Calculated properties

Si(100)-(2×1), with one OH and one H on each dimer, and every OH on the same side of the row, then modified (OH replaced by Cl: 2.5 per nm²), recoil ejection of Cl from the surface, kick along the outward normal to the Cl atom, which has 1 Cl-Si bond to the surface and lies 0.16 Å below the highest atom, 1.18 nm² cell at 0 K, one trajectory after a recoil of 5.048 eV
functional: r2SCAN molecular dynamics
normal translational energy E$_{n}$ of Cl at time 10.3 fs: 4.09 eV
normal translational energy E$_{n}$ of Cl at time 22.3 fs: 2.79 eV
normal translational energy E$_{n}$ of Cl at time 35.8 fs: 1.80 eV
normal translational energy E$_{n}$ of Cl at time 55.3 fs: 1.01 eV
normal translational energy E$_{n}$ of Cl at time 77.8 fs: 0.68 eV